formula & space group & case & method & remark & result \\
\hline
amorphous InGaZnO4 & - & O atom (of a hydroxyl; neighbours Zn at 1.97 Å (which has 4 O), Zn at 2.05 Å (5 O); H at 0.965 Å; 0.96 Å from the defect) at interstitial H (charge -1; as a hydroxyl; nearest metals Zn at 2.3 Å, Zn at 2.5 Å, Ga at 2.6 Å, Zn at 2.6 Å and Ga at 2.7 Å) & r²SCAN & such values missed their lab check; a learned potential made the glass; metals trap two of the electrons, and in HSE06 such forms are almost never as stable as charge +1 & ¹⁷O quadrupole coupling constant (C_Q) -6.88 MHz; EFG asymmetry parameter η 0.80 \\
AuAl & P21/m & 0.2 at.% excess Al, cell with β = 92° & PBEsol + transition-state theory with r²SCAN vibrations & the same calculation in r2SCAN missed its lab check on diffusion in compounds; a lower path may exist & -d ln D/d(1/kBT) at 300 °C, D being the net-transport (not tracer) diffusivity of Al along b 1.09 eV; base-10 logarithm of the net-transport diffusion coefficient of aluminum along [010], as distinct from its tracer value, in cm²/s at 100 °C -20.7; base-10 logarithm of the net-transport diffusion coefficient of aluminum along [010], as distinct from its tracer value, in cm²/s at 300 °C -15.9; base-10 logarithm of the net-transport diffusion coefficient of aluminum along [010], as distinct from its tracer value, in cm²/s at 400 °C -14.3 \\